First-principles data

| formula | space group | method | E_form [eV/atom] |
|---|---|---|---|
| monoclinic AuSb₄ | No. 15 | PBEsol | 0.05 |
| cubic SnRbCsCl₆ | No. 216 | PET-OMat-S (machine-learned potential) | -1.70 |